DFT results

r2SCAN+rVV10 predicts that a slab model of the orthorhombic Pca21 Hf0.5Zr0.5O2 (001) surface (free-standing, 4 cation layers) (each surface takes up 2 H2O per 26 Å² cell, polar direction c, Hf and Zr ordered in alternate layers, face polarities refer to the film as cut) (remark: not checked against measurements; the film left that phase as it relaxed, and what it became depends on the search) has an average Bader charge on the cations of cation plane 1, counting from the surface with positive polarization charge of 2.69 e, an average Bader charge on the cations of cation plane 2, counting from the surface with positive polarization charge of 2.67 e, an average Bader charge on the cations of cation plane 3, counting from the surface with positive polarization charge of 2.67 e and an average Bader charge on the cations of cation plane 4, counting from the surface with positive polarization charge of 2.69 e.

r2SCAN+rVV10 predicts that a slab model of the orthorhombic Pca21 ZrO2 (011) surface (free-standing, 4 cation layers) (without surface passivation, polar axis along [001], surfaces designated by the film's polarization as cut) (remark: not checked against measurements; the film left that phase as it relaxed, and what it became depends on the search) has an average Bader charge on the cations of cation plane 1, counting from the surface with positive polarization charge of 2.61 e, an average Bader charge on the cations of cation plane 2, counting from the surface with positive polarization charge of 2.63 e, an average Bader charge on the cations of cation plane 3, counting from the surface with positive polarization charge of 2.63 e and an average Bader charge on the cations of cation plane 4, counting from the surface with positive polarization charge of 2.61 e.

r2SCAN+rVV10 gives a freestanding (001)-oriented tetragonal HfO2 (P42/nmc) thin film with a thickness of 6 cation layers (hkl in the 3.6 × 3.6 × 5.2 Å cell setting, 1 HCl/25 Å² adsorbed on each face) (remark: not checked against measurements; the film left that phase as it relaxed, and what it became depends on the search; sensitive to the arrangement of H) an average Bader charge on the cations of cation plane 1, counting from the surface of higher vacuum energy of 2.60 e, an average Bader charge on the cations of cation plane 2, counting from the surface of higher vacuum energy of 2.64 e, an average Bader charge on the cations of cation plane 3, counting from the surface of higher vacuum energy of 2.64 e, an average Bader charge on the cations of cation plane 4, counting from the surface of higher vacuum energy of 2.65 e, an average Bader charge on the cations of cation plane 5, counting from the surface of higher vacuum energy of 2.64 e and an average Bader charge on the cations of cation plane 6, counting from the surface of higher vacuum energy of 2.60 e.